Calculated properties

* RbCdAsF6 (P312, No. 149): r2SCANh calculated band gap 5.42 eV
* ScMg2 (Cmcm, No. 63): HSEsol calculated band gap 0.00 eV
* SbNO (I212121): hybrid DFT (HSE06) calculated band gap 2.47 eV
* W2NbAl (P42/mmc, No. 131): SCAN calculated band gap 0.00 eV
* K2CuIrH6 (P-3m1, No. 164): DFT (r2SCAN) calculated band gap 2.03 eV
* Au6BSn2 (Fm-3m, No. 225): BLYP calculated band gap 0.00 eV
* CO2 (R-3m, No. 166), at 1.5 GPa: rVV10 calculated band gap 6.40 eV
* LiBiOSe (P4/nmm, No. 129): r2SCANh calculated band gap 2.13 eV